Crystal; Symmetry; System; Method; Remark; Relaxation energy (charge +1, from the geometry of charge 0) [eV]; Huang Rhys factor (charge +1, from the geometry of charge 0)
monoclinic hafnium dioxide; P2₁/c; vacancy on the Hf sublattice (V_Hf), net magnetization 1 μB (q = +1), 0 μB (q = 0); r2SCAN; "the same atoms are lower as another defect; from an extrapolated curve; such values missed their lab check"; 0.72; 22